Calculated properties

Calculations on the reaction Si3H8* → SiH3SiH2* + SiH3* on Ru/Si-terminated CsCl-type RuSi(110) precovered with 7.2 Cl per nm² (0.97 nm² cell) with r²SCAN+rVV10//rev-vdW-DF2 (remark: the same calculation in rev-vdW-DF2 missed its lab check on clean surfaces' barriers; the surface itself rearranges; the layer rearranges into a higher form than its reference, and a lower one may exist; it may split as it lands; only an estimate, as no saddle converged) yield an activation barrier from the adsorbed reactant of 0.68 eV.

Calculations on the reaction Co(tmeda)Cl2* → Co(tmeda)Cl* + Cl* on Si-terminated CoSi2(111) precovered with 2.7 N(CH3)2 per nm² (1.49 nm² cell, tmeda: tetramethylethylenediamine) with r²SCAN+rVV10//rev-vdW-DF2 (remark: the same calculation in rev-vdW-DF2 missed its lab check on clean surfaces' barriers; a bond is so stretched that an adsorbate may be little more than its pieces; includes a transfer of charge that depends on the cell, and is probably overstated; only an estimate, as no saddle converged) yield an activation barrier from the adsorbed reactant of 0.24 eV.

With r²SCAN+rVV10//rev-vdW-DF2, we obtain for the reaction IrF6* → IrF5* + F* on Ir(211) precovered with 6.4 CH3 per nm² (1.09 nm² cell) (remark: the same calculation in rev-vdW-DF2 missed its lab check on clean surfaces' barriers) an activation barrier from the adsorbed reactant of 0.27 eV and an energy of the transition state relative to the gas-phase reactant of -2.71 eV.

Calculations on the reaction Si2H6* → 2 SiH3* on Si-terminated tetragonal MoSi2(112) precovered with 3.6 (Cp) per nm² (1.65 nm² cell) with optB88-vdW//rev-vdW-DF2 (remark: the same calculation in rev-vdW-DF2 missed its lab check on clean surfaces' barriers; the barrier may be too high, as the path starts above the reactants' lowest state; the layer rearranges into a higher form than its reference, and a lower one may exist; the search may have missed a lower arrangement of the layer) yield an activation barrier from the adsorbed reactant of 1.67 eV and an energy of the transition state relative to the gas-phase reactant of 1.23 eV.